Computed values

Task: estimate the rev-vdW-DF2 result for the band of the O-H stretch of hydrogen-bonded OH bonded to Si (one mode per cell) at the reacting site before the step B-O-H* + Hf(NMe2)4 → B-O-Hf(NMe2)3* + HNMe2 (earlier: BCl3 binds at O-H and loses Cl as HCl, then H2O replaces the grafted group's Cl with OH, releasing HCl (twice)) on α-cristobalite SiO₂(101) with a single-silanol density of 4.9 nm⁻² (lateral cell size 1.6 nm²) (remark: not checked against measurements).
Answer: infrared intensity per cell for polarization perpendicular to the surface 52 km/mol

Task: estimate the PBEsol result for the band of the antisymmetric deformation of SiH3 bonded to Ge (2 modes per cell) at the reacting site after the step SiH4(g) → SiH3* + H* (at the two atoms of one dimer (bare Ge and bare Ge)) on otherwise H-terminated Si(001)-2×1 (lateral cell size 2.4 nm²) (remark: not checked against measurements; the product may have lower forms).
Answer: infrared intensity per cell for polarization perpendicular to the surface 1.5 km/mol

Task: estimate the rev-vdW-DF2 result for the band of the antisymmetric Sn-C stretch of CH3 bonded to Sn (2 modes per cell) at the reacting site before the step O-SnMe3* + H2O → O-SnMe2(OH)* + CH4 (earlier: SnMe4 binds at O-H and loses Me as CH4) on amorphous InGaZnO4 with 6.9 OH per nm² (1.2 nm² cell) (remark: not checked against measurements; one small patch, and a learned potential made the glass).
Answer: infrared intensity per cell for polarization perpendicular to the surface 5.4 km/mol

Task: estimate the PBEsol result for the band of the Hf-Cl stretch of Cl bonded to Hf (the higher in wavenumber of 2 such; one mode per cell) at the reacting site after the step HfCl4 → HfCl3* + Cl* on bare InAs(110) (1.6 nm² cell) (remark: not checked against measurements; the product may have lower forms).
Answer: infrared intensity per cell for polarization perpendicular to the surface 26 km/mol

Q: What does PBEsol give for the band of the antisymmetric Si-C stretch of CH3 bonded to Si (mixed with the rock of CH3 bonded to Si; 2 modes per cell) at the reacting site after the step SiMe3(NMe2) → SiMe3* + NMe2* on pristine Cu(111) (lateral cell size 0.9 nm²) (remark: not checked against measurements; the product may have lower forms)?
A: The infrared intensity per cell for polarization perpendicular to the surface is 0.0 km/mol.

Q: What does rev-vdW-DF2 give for the band of the antisymmetric Hf-O stretch of O bonded to three Hf (the 3rd highest in wavenumber of 3 such; one mode per cell) at the reacting site before the step O-H* + (O)2HfCl2* → (O)3HfCl* + HCl (earlier: HfCl4 binds at O-H and loses Cl as HCl, then the grafted group loses Cl as HCl to another O-H; one surface proton had also moved) on (001) facet of monoclinic HfO₂ hydroxylated to 7.6 bridging OH sites per nm² (lateral cell size 1.1 nm²) (remark: not checked against measurements; less sure, as it couples to atoms that were held)?
A: The infrared intensity per cell for polarization perpendicular to the surface is 0.3 km/mol.

Q: What does PBEsol give for the band of the skeletal bend at CH bonded to two C and Ir (the 3rd highest in wavenumber of 4 such; one mode per cell) at the reacting site after the step RuCp2 → Ru(C5H5)* + C5H5* on Ir(111) with 0.25 ML of O in fcc hollows, (2×2) (lateral cell size 1.0 nm²) (remark: not checked against measurements; the product may have lower forms)?
A: The infrared intensity per cell for polarization perpendicular to the surface is 0.0 km/mol.

Q: What does PBEsol give for the band of the skeletal bend at B bonded to two F and Ru (mixed with the Ru-F stretch of F bonded to B and Ru; the higher in wavenumber of 2 such; one mode per cell) at the reacting site before the step F* + BF2* → BF3 (earlier: BF3 dissociates at its bond to F) on bare Ru(0001) (1.0 nm² cell) (remark: not checked against measurements)?
A: The infrared intensity per cell for polarization perpendicular to the surface is 10 km/mol.

Task: estimate the PBEsol result for the band of the C-C stretch of CH3 bonded to C (mixed with the rock of CH3 bonded to C; one mode per cell) at the reacting site after the step O-H* + Ru(EtCp)2 → O-Ru(EtCp)* + EtCpH on hydroxyl-covered (0001) face of alpha-Al₂O₃ with 15.3 bridged OH groups/nm² (lateral cell size 1.4 nm²) (remark: not checked against measurements; the product may have lower forms; rough, from few k-points).
Answer: absolute IR intensity A per cell (E ∥ surface, both directions summed) 1.3 km/mol

Q: What does PBEsol give for the band of the symmetric C-H stretch of CH3 bonded to N (the higher in wavenumber of 2 such; 2 modes per cell) at the reacting site after the step Hf(NEtMe)4 → Hf(NEtMe)3* + NEtMe* on unpassivated Ge(100) reconstructed into asymmetric dimers with p(2×2) periodicity (lateral cell size 1.3 nm²) (remark: not checked against measurements; another conformer than in r2SCAN+rVV10; the product may have lower forms; rough, from few k-points)?
A: The absolute IR intensity A per cell (E ∥ surface, both directions summed) is 110 km/mol.

Task: estimate the r²SCAN+rVV10 result for the band of the rock of CH2 bonded to C and Ru (mixed with the rock of CH3 bonded to C; C-C stretch of CH3 bonded to C; the higher in wavenumber of 2 such; one mode per cell) at the reacting site after the step Ru(dmbd)(CO)3 → Ru(dmbd)(CO)2* + CO* (dmbd = 2,3-dimethylbutadiene) on pristine W(110) (lateral cell size 1.1 nm²) (remark: not checked against measurements; the product may have lower forms).
Answer: infrared intensity per cell for polarization perpendicular to the surface 0.2 km/mol

Q: What does PBEsol give for the band of the symmetric N-H stretch of weakly hydrogen-bonded NH2 bonded to Hf and Si (2 modes per cell) at the reacting site after the step N-H* + N-Hf(NH2)3* → (N)2Hf(NH2)2* + NH3 (earlier: HfCl4 binds at N-H and loses Cl as HCl, then NH3 replaces the grafted group's Cl with NH2, releasing HCl (three times)) on β-Si3N4(0001) with 6.0 NH2 and 6.0 NH per nm² (1.5 nm² cell) (remark: not checked against measurements; the product may have lower forms; rough, from few k-points)?
A: The absolute IR intensity A per cell (E ∥ surface, both directions summed) is 320 km/mol.

Task: estimate the r²SCAN+rVV10 result for the band of the skeletal bend at CH bonded to two C and two Mo (mixed with the skeletal bend at C bonded to two C, Mo and N; the higher in wavenumber of 2 such; one mode per cell) at the reacting site after the step aniline → NHPh* + H* (aniline dissociates at a bond to H) on pristine Mo(110) (lateral cell size 1.1 nm²) (remark: not checked against measurements; the product may have lower forms).
Answer: infrared intensity per cell for polarization perpendicular to the surface 0.7 km/mol

Q: What does PBEsol give for the band of the antisymmetric deformation of CH3 bonded to Si (6 modes per cell) at the reacting site after the step O-H* + SiMe3(NMe2) → O-SiMe3* + HNMe2 on (001) facet of monoclinic ZrO₂ hydroxylated to 7.5 bridging OH sites per nm² (lateral cell size 1.1 nm²) (remark: not checked against measurements; the product may have lower forms; rough, from few k-points)?
A: The absolute IR intensity A per cell (E ∥ surface, both directions summed) is 7.8 km/mol.

Q: What does rev-vdW-DF2 give for the band of the Si-H stretch of SiH bonded to three Si (one mode per cell) at the reacting site before the step Cl* + H* → HCl(g) (at neighbouring atoms of two dimers in one row (Si-Cl and Si-H)) on otherwise clean Si0.75Ge0.25(001)-2×1 (lateral cell size 2.4 nm²) (remark: not checked against measurements)?
A: The infrared intensity per cell for polarization perpendicular to the surface is 11 km/mol.

Task: estimate the PBEsol result for the band of the umbrella of CH3 bonded to Si (3 modes per cell) at the reacting site after the step SiMe3(NMe2) → SiMe3* + NMe2* on bare GaN(101̄0) surface (lateral cell size 1.0 nm²) (remark: not checked against measurements; the product may have lower forms).
Answer: infrared intensity per cell for polarization perpendicular to the surface 21 km/mol